DFT results

r²SCAN gives the neutral point defect V_Mg in MgPt₂Ni in #123 (32-atom cell) a mean outward shift of the defect site's first shell of neighbours of -0.057 Å and a largest shift of a host atom of 0.058 Å. r²SCAN predicts that the neutral point defect V_Mg in MgRh₄Zn₂In in #123 (32-atom cell) has a mean outward shift of the defect site's first shell of neighbours of -0.103 Å and a largest shift of a host atom of 0.103 Å. GGA-PBEsol gives the neutral point defect Zn_Bi in La₂CoZnBi in #123 (30-atom cell) a mean outward shift of the defect site's first shell of neighbours of 0.015 Å and a largest shift of a host atom of 0.031 Å. r²SCAN gives the neutral point defect V_Rh in IrRhNiAl₃ in #156 (36-atom cell) a mean outward shift of the defect site's first shell of neighbours of -0.081 Å and a largest shift of a host atom of 0.104 Å. GGA-PBEsol gives the neutral point defect Pb_Se in PbSn₂S₂Se in #4 (24-atom cell) a mean outward shift of the defect site's first shell of neighbours of 0.060 Å and a largest shift of a host atom of 0.153 Å. r²SCAN predicts that the neutral point defect V_Ba (site 2 of 2) in Ba₆PdAu₂Ag in #146 (30-atom cell) has a mean outward shift of the defect site's first shell of neighbours of -1.270 Å and a largest shift of a host atom of 4.367 Å. r²SCAN gives the neutral point defect V_Sn (site 2 of 2) in Li₂SnS₃ in #15 (24-atom cell) a mean outward shift of the defect site's first shell of neighbours of 0.018 Å and a largest shift of a host atom of 0.187 Å. GGA-PBEsol predicts that the neutral point defect V_O in NpOS in #129 (24-atom cell) has a mean outward shift of the defect site's first shell of neighbours of 0.121 Å and a largest shift of a host atom of 0.162 Å.